First-principles data

AlNi [P4/mmm] by MACE-MPA-0 (machine-learned potential) (remark: doubtful: the cell and its end members may not have kept one structure) => mixing energy relative to Al and Ni in the Fm-3m structure -659.3 meV per atom